GGA-PBEsol run on Al4NiPtRu2 (space group P4/mmm), Cu-on-Ni substitution, 1 out of 4 (remark: doubtful) finished: substitution energy = 0.69 eV
DFT-LDA run on Y2SrF8 (space group C2) finished: electron band mass = 0.76 m0